Simulation summary

monoclinic In2Al4Sb3As3 (Cm, no. 8) was studied in PBEsol, where its ΔHf equals -0.20 eV atom⁻¹.
Within PBE, trigonal GaAl2As3 (P3m1, no. 156) is found to have a Voigt–Reuss–Hill shear modulus of 40.12 GPa and a Hill-averaged Young's modulus of 99.90 GPa.